SCAN run on In2GaPAs2 (Cm), -0.5% uniaxial strain along [001] finished: calculated direct band gap = 0.468 eV
r2SCAN+rVV10 run on AlBN2 (Amm2) finished: calculated direct band gap = 3.171 eV
LDA run on moissanite-6H (carborundum) finished: calculated direct band gap = 3.161 eV [measured: SiC (3C, F-43m): smallest direct gap 6.0 eV (298 K)]
HSE06@PBE run on trigonal Ba3SrNb2O9 (P-3m1, No. 164), +2.25% shear, axes [1-100] and [11-20] finished: calculated direct band gap = 4.880 eV